formula  space group  case  theory  remark  isotropic hyperfine coupling constant of ¹⁷⁷Hf [MHz]  axial part (A∥ − A_iso)/2 of the ¹⁷⁷Hf hyperfine tensor [MHz]
monoclinic HfO2  P21/c  interstitial Hf, charge +3, spin 1/2, about C1 symmetry, nucleus: Hf with 7 O at 2.00 to 2.24 Å, 2.92 Å from the atom with the most spin  PBEsol on HSE06 geometries  hardly checked against measurements for such a metal; the orbital term is left out, and may be large; the isotropic part lacks core polarization  -3.10  1.58